Cu(111) with adsorbed ZrBr4 and no other surface species or termination layer (intact molecule, surface coverage 1.14 nm^-2) was studied in r²SCAN+rVV10, where its shortest interfacial Zr-Cu bond, adsorbate Zr to substrate Cu equals 2.42 Å, its shortest interfacial Br-Cu bond, adsorbate Br to substrate Cu equals 2.58 Å and its largest change in Br-Zr bond length on adsorption equals 0.198 Å.